First-principles data

An In atom (bonded to 6 O at 2.12 to 2.22 Å) in low-density a-InGaZnO<sub>4</sub> model with ρ = 5.53 g·cm⁻³ (defect-free, quenched sample 6) was studied in LAK on r2SCAN geometries (remark: such values missed their lab check, which had only other elements; a learned potential made the glass), where its ¹¹⁵In quadrupolar coupling constant C_Q equals 140 MHz.
Within r2SCAN with semicore states, an In atom (bonded to 5 O at 2.00 to 2.27 Å) in amorphous In-Ga-Zn oxide (In:Ga:Zn = 10:1:1) (defect-free, quenched sample 2) (remark: such values missed their lab check, which had only other elements; a learned potential made the glass; the sign means little, as η is near 1) is found to have a ¹¹⁵In quadrupolar coupling constant C_Q of -173 MHz.
Within HSE06 on r2SCAN geometries, an In atom (bonded to 6 O; 2.62 Å from the defect) at interstitial H (charge +1; as a hydroxyl; nearest metals In at 2.6 Å, In at 2.6 Å, In at 2.8 Å, In at 2.8 Å and In at 3.5 Å) in In<sub>2</sub>O<sub>3</sub> in the amorphous state (remark: such values missed their lab check, which had only other elements; a learned potential made the glass; the sign means little, as η is near 1) is found to have a ¹¹⁵In quadrupolar coupling constant C_Q of 134 MHz.
Within r2SCAN, an In atom (bonded to 6 O; 3.69 Å from the defect) at an O vacancy holding two H (charge +2; as one H on metal and a hydroxyl; the missing O was bonded to 3 In; nearest metals In at 1.8 Å, In at 2.2 Å, In at 2.3 Å, In at 3.7 Å and In at 3.7 Å) in amorphous ternary oxide containing indium and gallium in a mole ratio of 3 to 1 (remark: such values missed their lab check, which had only other elements; a learned potential made the glass) is found to have a ¹¹⁵In quadrupolar coupling constant C_Q of -253 MHz and a η<sub>Q</sub> of 0.44.
Within r2SCAN, an In atom (bonded to 5 O; 3.22 Å from the defect) at an O vacancy holding one H (charge -1; as H on metal; the missing O was bonded to 2 In and 1 Zn; nearest metals In at 1.6 Å, In at 2.1 Å, In at 2.2 Å, Zn at 2.6 Å and Zn at 3.1 Å) in amorphous 3:1:1 indium-gallium-zinc oxide (remark: such values missed their lab check, which had only other elements; a learned potential made the glass; it may ionize in a larger cell; metals trap two of the electrons, and in HSE06 such forms are almost never as stable as charge +1) is found to have a ¹¹⁵In quadrupolar coupling constant C_Q of -318 MHz and a η<sub>Q</sub> of 0.54.
An In atom (bonded to 6 O at 2.09 to 2.48 Å) in amorphous ternary oxide containing indium and zinc in a mole ratio of 1 to 1 (defect-free, quenched sample 2) was studied in r2SCAN (remark: such values missed their lab check, which had only other elements; a learned potential made the glass), where its ¹¹⁵In quadrupolar coupling constant C_Q equals 321 MHz and its η<sub>Q</sub> equals 0.67.
Within HSE06 on r2SCAN geometries, an In atom (bonded to 5 O; to 6 O without the defect; 2.69 Å from the defect) at interstitial H (charge -1; as a hydroxyl; nearest metals Zn at 2.4 Å, Zn at 2.5 Å, In at 2.7 Å, In at 2.7 Å and In at 3.5 Å) in amorphous ternary oxide containing indium and zinc in a mole ratio of 5 to 1 (remark: such values missed their lab check, which had only other elements; a learned potential made the glass; it may ionize in a larger cell; metals trap two of the electrons, and in HSE06 such forms are almost never as stable as charge +1; includes a lasting rearrangement of the glass) is found to have a ¹¹⁵In quadrupolar coupling constant C_Q of 262 MHz.